Computed values

With r²SCAN+rVV10, we obtain for a nanosheet of Sb$_{4}$SSe$_{3}$Te$_{2}$ in Cm, no. 8 (1 layer) (remark: doubtful) an electron band mass of 0.15 m_0. Calculations on SrPbHf$_{2}$Si$_{6}$O$_{18}$ in P312, no. 149 with DFT (LDA) yield an electron band mass of 1.55 m_0. Calculations on Mg$_{2}$CdHgTe$_{4}$ in Cm, no. 8 with DFT-PBE yield an electron band mass of 0.10 m_0. Calculations on In$_{3}$GaP$_{4}$ in P$\bar{4}$3m, no. 215 with DFT-PBEsol yield an electron band mass of 0.06 m_0. With PBE+D3(BJ), we obtain for GeSiAs$_{2}$O in Cc, no. 9 an electron band mass of 0.35 m_0. With DFT (LDA), we obtain for Sc$_{2}$InAlGaN$_{5}$ in Imm2, no. 44 an electron band mass of 0.44 m_0. With PBEsol+D3(BJ), we obtain for InGa$_{3}$P$_{3}$As in P1, no. 1 an electron band mass of 0.07 m_0. Calculations on InGa$_{3}$Se$_{4}$ in P1, no. 1 with PBE+D3(BJ) yield an electron band mass of 0.18 m_0.